With r2SCAN+rVV10, we obtain for the reaction Al(Me2amd)3* + 3 H* (on O) → Al vacancy holding 3 H + Al(Me2amd)3(g) (Me2amd = N,N'-dimethylacetamidinate) at a top Al atom (originally bonded to 3 O) on bare α-Al2O3(0001) (1.37 nm² cell) (remark: not checked against measurements; a state may be metastable) an energy change on desorption of the etch product of 4.25 eV.
With RPBE//r2SCAN+rVV10, we obtain for the reaction Zr(HCOO)2* + 2 F* → Zr vacancy + ZrF2(HCOO)2(g) at a top Zr atom (originally bonded to already come out onto the surface, 6.4 Å from its site, and has 6 F) on fluorinated (-111) surface of monoclinic ZrO2 with 18.0 F atoms per nm² (1.33 nm² supercell with the surface rebuilt) (remark: not checked against measurements; includes a rearrangement of the surface; the surface has many rebuilt forms, and lower ones may exist; the surface is metastable, as it has a lower form) an energy change on desorption of the etch product of 0.22 eV.
Calculations on the reaction Ni(PMe3)* + 2 Cl* → Ni vacancy + NiCl2(PMe3)(g) at a top Ni atom (originally bonded to 5 Cl) on NiCl2(10-14) (1.44 nm² cell) with RPBE//r2SCAN+rVV10 (remark: not checked against measurements; a structure isn't fully relaxed; another spin state is close in energy) yield an energy change on desorption of the etch product of 0.80 eV.
Calculations on the reaction GaCl3* → Ga vacancy + GaCl3(g) at a top Ga atom (originally bonded to 3 F and 2 O) on β-Ga2O3(010) slab with a fluorinated surface holding 11.6 F per nm² (simulation cell with a 1.37 nm² cross-section parallel to the surface) with rev-vdW-DF2//r2SCAN+rVV10 (remark: not checked against measurements; a state may be metastable; the surface is metastable, as it has a lower form) yield an energy change on desorption of the etch product of 3.00 eV.
Calculations on the reaction HfCl* + 3 F* → Hf vacancy + HfF3Cl(g) at a top Hf atom (originally bonded to 6 F) on HfF4 (100) (simulation cell with a 1.52 nm² cross-section parallel to the surface) with r2SCAN+rVV10 (remark: not checked against measurements) yield an energy change on desorption of the etch product of 3.59 eV.
Calculations on the reaction Ga(hfac)2* + F* → GaF(hfac)2(g) at the added Ga atom (originally bonded to 6 F) on GaF3(01-12) with one added GaF3 unit (2.01 nm² cell) with ωB97M-V//r2SCAN+rVV10 (remark: not checked against measurements) yield an energy change on desorption of the etch product of 3.06 eV.
With RPBE//r2SCAN+rVV10, we obtain for the reaction Al(acnac)* + 2 F* → Al vacancy + AlF2(acnac)(g) (acnac = 4-iminopent-2-en-2-olate) at a top Al atom (originally bonded to 5 F) on α-AlF3(01-12) at its fivefold site (1.92 nm² cell) (remark: not checked against measurements) an energy change on desorption of the etch product of 2.27 eV.
With ωB97M-V//r2SCAN+rVV10, we obtain for the reaction LaBr2* + F* → La vacancy + LaFBr2(g) at a top La atom (originally bonded to 9 F) on LaF3(0001) (1.33 nm² cell) (remark: not checked against measurements) an energy change on desorption of the etch product of 6.98 eV.
With RPBE//r2SCAN+rVV10, we obtain for the reaction Co(hfac)* + Cl* → Co vacancy + CoCl(hfac)(g) at a top Co atom (originally bonded to 5 Cl) on CoCl2 (10-14) (simulation cell with a 1.49 nm² cross-section parallel to the surface) (remark: not checked against measurements) an energy change on desorption of the etch product of -0.31 eV.
With ωB97M-V//r2SCAN+rVV10, we obtain for the reaction Zr(OCH3)2* + 2 F* → Zr vacancy + ZrF2(OCH3)2(g) at a top Zr atom (originally bonded to 6 F) on β-ZrF4 (100) surface (simulation cell with a 1.54 nm² cross-section parallel to the surface) (remark: not checked against measurements; a state may be metastable) an energy change on desorption of the etch product of 4.07 eV.
Calculations on the reaction Zn(en)* + 2 F* → Zn vacancy + ZnF2(en)(g) (en = ethylenediamine) at a top Zn atom (originally bonded to 4 F and 1 O) on fluorinated w-ZnO(10-10) (11.9 F/nm²) (simulation cell with a 1.34 nm² cross-section parallel to the surface) with r2SCAN+rVV10 (remark: not checked against measurements; the surface is metastable, as it has a lower form) yield an energy change on desorption of the etch product of 3.30 eV.
Calculations on the reaction Zr(TMEDA)* + 4 F* → Zr vacancy + ZrF4(TMEDA)(g) (TMEDA = tetramethylethylenediamine) at a top Zr atom (originally bonded to already come out onto the surface, 6.4 Å from its site, and has 6 F) on fluorinated monoclinic ZrO2(-111), with 18.0 F per nm² (in a rebuilt form of the surface, 1.33 nm² cell) with RPBE//r2SCAN+rVV10 (remark: not checked against measurements; the surface has many rebuilt forms, and lower ones may exist; the surface is metastable, as it has a lower form) yield an energy change on desorption of the etch product of -0.34 eV.
Calculations on the reaction Co(PF3)* → Co(PF3)(g) at the added Co atom (originally bonded to 3 Co) on adatom on Co(0001) (simulation cell with a 1.31 nm² cross-section parallel to the surface) with r2SCAN+rVV10 (remark: not checked against measurements; a state may be metastable; another spin state is close in energy) yield an energy change on desorption of the etch product of 4.12 eV.
With r2SCAN+rVV10, we obtain for the reaction Cu(THF)2* + 2 Cl* → Cu vacancy + CuCl2(THF)2(g) at a top Cu atom (originally bonded to 4 Cl) on CuCl2 (001) (simulation cell with a 1.67 nm² cross-section parallel to the surface) (remark: not checked against measurements; a lower magnetic state may exist; a state may be metastable) an energy change on desorption of the etch product of 2.38 eV.
With rev-vdW-DF2//r2SCAN+rVV10, we obtain for the reaction La(CH3)2* + Cl* → La vacancy + LaCl(CH3)2(g) at a top La atom (originally bonded to 8 Cl) on LaCl3(10-10) (1.96 nm² cell) (remark: not checked against measurements) an energy change on desorption of the etch product of 4.11 eV.
Calculations on the reaction In* + 3 F* → In vacancy + InF3(g) at a top In atom (originally bonded to 6 F) on InF3 (01-12) (simulation cell with a 1.17 nm² cross-section parallel to the surface) with r2SCAN+rVV10 (remark: not checked against measurements) yield an energy change on desorption of the etch product of 5.08 eV.